Simulation summary

According to r²SCAN, CuO10P2Ti2 (P21/c) has a hole effective mass along the c axis of 6.3 m0 and a hole effective mass along b of 9.1 m0.

According to r2SCAN+U+rVV10, Cs3NiCl7 (cesium nickel chloride) (P4/mbm) has a shortest Ni–Cl distance of 2.23 angstrom and a shortest Cs–Cl distance of 3.41 angstrom.

According to r²SCAN, the Zn-Ga-Al compound Zn4Ga4Al3 (P-1) has an incompressibility of 72 GPa.

At the r2SCAN+rVV10 shifted to the HSE06 gap level, Sr3SnBr8 (C222) shows an absorption threshold for vertical transitions at α = 1 μm⁻¹ of 4.39 eV, a theoretical offset of the absorption onset above the band gap of 0.17 eV, an absorption threshold for vertical transitions at α = 10 μm⁻¹ of 4.41 eV, an absorption coefficient at 589 nm from direct transitions of 0.00 per μm and a theoretical maximum power conversion efficiency of a 0.5 μm thick solar cell from direct absorption of 0.0 %.

According to r2SCAN+rVV10, technetium tetrabromide (TcBr4) (P2/c) has a total magnetic moment per atom of 0.00 μ_B/atom.

According to r²SCAN, the La-Ag compound La5Ag3 (P4/mmm) has a Drude plasma frequency of 3.12 eV, an rms band velocity at the Fermi level of 3.45 ×10⁵ m/s, a ρ_0λ product of 18.6 ×10⁻¹⁶ Ω m², a smallest principal plasma frequency of 0.77 eV, an ω_p,max of 3.79 eV and a resistivity–mean free path product along the best axis of 12.7 ×10⁻¹⁶ Ω m².

According to r²SCAN, Zn4MnS5 (zinc manganese sulfide) (Cm) has a ⟨μ_spin(Mn)⟩ including induced moments of 4.92 μ_B.

According to r2SCAN+U+rVV10 shifted to the HSE06 gap, LiFe2Cl6 (C2) has a RI (long-wavelength limit) of 1.87, an electronic dielectric constant of 3.50, a 589 nm refractive index of 1.99, a long-wavelength birefringence of 0.048, a Δn at 589 nm of 0.092 and an absorption threshold for vertical transitions at α = 1 μm⁻¹ of 1.96 eV.